Calculated properties

According to r²SCAN+D3(BJ), a sheet of CaH2O2 (P-3m1) (3 layers) has an E_vac − E_CBM of 0.62 eV.
According to DFT-LDA, the (11-20) surface plane of CuPt-ordered Ga2PAs (film thickness 4.0 Å) has an E_vac − E_CBM of 3.78 eV.
According to GGA-PBE, the (100) surface plane of HfSnO4 (hafnium tin oxide) (Cmmm) (film thickness 6.8 Å) has an E_vac − E_CBM of 5.96 eV.
According to GGA-PBEsol, the (100) surface plane of HfVO4 (hafnium vanadium oxide) (Cmmm) (film thickness 6.5 Å) has an E_vac − E_CBM of 5.78 eV.